Q: What does PBEsol give for anatase-type TiO₂ containing 1 oxygen vacancy and 2 Ti-site Bi for every 16 formula units (lowest arrangement found, stress-free, space group P-1) (remark: not checked against measurements; the anatase cell is partly reconstructed)?
A: The computed energy band gap is 1.83 eV.

Task: estimate the HSE06 on r2SCAN+rVV10 geometries result for aluminum-doped tetragonal ZrO₂ (space group P42/nmc) with Al on 6.25% of its cation sites and compensating vacancies on 1.56% of its O sites (clamped to the polar phase's (111) plane at +2% biaxial strain, in its own lowest orientation, one quasi-random Zr30Al2O63 cell) (remark: not checked against measurements; the tetragonal cell is distorted, and is tetragonal only on average).
Answer: computed energy band gap (counting any defect levels) 5.42 eV

Q: What does PBEsol give for Sb:Hf₀.₅Zr₀.₅O₂ in the antipolar Pbca phase, 12.5 cation% Sb, with compensating V_O on 3.12% of O sites (stress-free, one quasi-random Hf14Zr14Sb4O62 cell) (remark: not checked against measurements)?
A: The computed energy band gap (counting any defect levels) is 2.21 eV.

Task: estimate the HSE06 on r2SCAN+rVV10 geometries result for vacancy-compensated Sc-doped Pca2₁ Hf₀.₅Zr₀.₅O₂, Sc on 12.5% of cation sites and vacancies on 3.12% of O sites ((111) film at -2% biaxial strain, one quasi-random Hf14Zr14Sc4O62 cell) (remark: not checked against measurements; the polar phase is strongly distorted).
Answer: computed energy band gap (counting any defect levels) 5.32 eV

Q: What does HSE06 give for Te-doped polar orthorhombic Hf₀.₅Zr₀.₅O₂ (Pca2₁) with Te on 3.12% of cation sites (stress-free, one quasi-random Zr16Hf15TeO64 cell) (remark: not checked against measurements)?
A: The computed energy band gap (counting any defect levels) is 4.58 eV.

Q: What does r2SCAN give for monolayer SnSe (SnS type) (at -2% strain along the armchair axis with the other axis held, relaxed from a polar start) (remark: not checked against measurements)?
A: The computed energy band gap is 1.40 eV.

Q: What does HSE06 on r2SCAN+rVV10 geometries give for polar orthorhombic (Pca21) Hf0.5Zr0.5O2 with Sc on 3.12% of the cation sites and Ta on 3.12% of the cation sites (stress-free, one quasi-random Hf15Zr15ScTaO64 cell, uniform polarization reversal with the polar and spacer layers swapping roles) (remark: another path to the same state is lower)?
A: The computed energy band gap (at the transition state) is 5.81 eV.

Task: estimate the r2SCAN result for zinc blende Al0.75Sc0.25N with La on 2.08% of the cation sites (stress-free, one quasi-random Al35Sc12LaN48 cell) (remark: the same calculation in HSE06 missed its lab check).
Answer: computed energy band gap (counting any defect levels) 2.92 eV